Calculated properties

crystal & symmetry & case & method & remark & binding energy to the dislocation (positive if they attract, Fermi level 51% of the way up the gap, charge 0 at the core and +2 in the bulk) [eV] \\
\hline
GaN & P63mc & interstitial Mg at the threading edge (a-type) dislocation, Burgers vector 1/3⟨11-20⟩, line along [0001], glide plane (1-100), core structure: 5/7 ring, one defect per 10.4 Å of line & dielectric-dependent r2SCAN hybrid on r2SCAN geometries & the same calculation in r2SCAN missed its lab check in Si; the core shifts or is rebuilt, so it depends on the defects' spacing & 4.47 \\